With HSE06 on r2SCAN geometries, we obtain for a Ga atom (bonded to 5 O; 3.30 Å from the defect) at interstitial H (charge -1; as H on metal; nearest metals Ga at 1.6 Å, Zn at 1.8 Å, Ga at 3.0 Å, Zn at 3.2 Å and Ga at 3.3 Å) in low-density non-crystalline InGaZnO4 (mass density 5.24 g/cm³) (remark: such values missed their lab check; a learned potential made the glass; usually not the lowest form at this charge) a quadrupole interaction constant C_Q of the ⁷¹Ga nucleus of 13.4 MHz.